Crystal & Symmetry & Theory & Formation energy from the elements [eV atom⁻¹] \\
\hline
Sc4IrIn3 & P4/mmm & r2SCAN+rVV10 & -0.63 \\
CdBeSi2N4 & I-4 & r²SCAN & -0.90 \\